First-principles data

Compound  Space group  Case  Theory  Remark  Result
lithium scandate  I41/amd, no. 141  chlorine atom occupying an oxygen lattice site, Δμ at the growth limit of lowest defect ΔHf  r2SCAN with HSE06 band edges  further charges may be stable  formation energy with Fermi level at valence band top (charge +1) -2.29 eV; formation energy with Fermi level at valence band top (charge 0) 2.91 eV
ordered CdSe0.5S0.5  P3m1, no. 156  antisite sulfur on the cadmium sublattice, 1b position, (x, y, z) = (1/3, 2/3, 0.48), growth chemical potentials giving the defect its lowest E_form  r2SCAN+rVV10 with HSE06 band edges  -  formation energy with Fermi level in mid gap 2.06 eV
ordered Mg0.5Zn0.5Se  Pmn21, no. 31  cobalt atom occupying a magnesium lattice site, Δμ at the growth limit of lowest defect ΔHf  r2SCAN+rVV10 with HSE06 band edges  -  formation energy with Fermi level at valence band top (charge +2) 0.51 eV; formation energy with Fermi level at valence band top (charge +1) 0.04 eV; formation energy with Fermi level at valence band top (charge 0) 0.15 eV; formation energy with Fermi level at valence band top (charge -1) 2.78 eV
Si  -  V migration by the interstitial mechanism, diamond-cubic, charge +2, unpaired electrons: 3  r2SCAN meta-GGA  -  migration barrier (in all three dimensions) 1.59 eV
NiPt  C2/m, no. 12  (001)-oriented surface, outermost layer Ni, subsurface Pt  r2SCAN meta-GGA  -  work function 4.66 eV
ScSiSe3  R-3, no. 148  antimony atom occupying a selenium lattice site  r2SCAN+rVV10 with HSE06 band edges  further charges may be stable  zero phonon line (hole capture at charge -1) 1.30 eV; relaxation energy (hole capture at charge -1) 0.26 eV; mean phonon energy (hole capture at charge -1) 30 meV; lower bound on the Huang Rhys factor (hole capture at charge -1) 8.4; classical barrier to nonradiative capture (hole capture at charge -1) 1.08 eV; emission peak if radiative (hole capture at charge -1) 1.05 eV
HfVO4  C2/m  (001) surface, ending in O over O and HfV  r2SCAN+U  -  calculated gap at face 1.09 eV
cesium tetrafluoroborate  Pnma, no. 62  hydrogen at an interstitial site  DD-RSH-CAM  -  transition level above valence band (+1/-1) 10.06 eV; transition level below conduction band (+1/-1) 4.86 eV
Sc3AgZn2  P4/mmm, no. 123  (001)-oriented surface, outermost layer Ag, subsurface Sc  r2SCAN meta-GGA  -  work function 4.15 eV
Ba3Fe2PtO9  C2/m, no. 12  (100)-oriented surface, outermost layer Fe, subsurface Ba2O6  r2SCAN meta-GGA  -  mean surface energy 1.07 J/m²; mean tensile surface stress averaged over directions -1.3 N/m
Ca0.75Sr0.25MoO4  I41/a  random alloy  r2SCAN meta-GGA  -  mixing energy 4.7 meV/atom; interaction parameter 0.149 eV per shared site; density 4.39 g/cm³; volume above Vegard's law 0.1 %
ZnTe  P6422  (10-10) surface, ending in half a plane of Zn2Te2 over ZnTe  r2SCAN+rVV10  -  tensile surface stress averaged over directions 0.3 N/m